First-principles data

Within HSE12s, the AlCs6Sb3 (010) surface (P21/m, No. 11) (6.4-Å-thick slab) is found to have a calculated energy gap of 0.39 eV.
Ni2As (Fm-3m, No. 225) was studied in GGA-PBEsol, where its cell volume per atom equals 13.1 Å3/atom.
Ga3NiIr2Ti3 (P-62m, No. 189) was studied in HSE (remark: doubtful: it includes the strain energy of another functional's geometry), where its formation energy equals -0.88 eV per atom.
Within GGA-PBEsol, a Mn substitutional on Ti (MnTi) in SnRh2Ti (I4/mmm, No. 139) (1 out of 8) is found to have a ΔE_sub of 1.47 eV.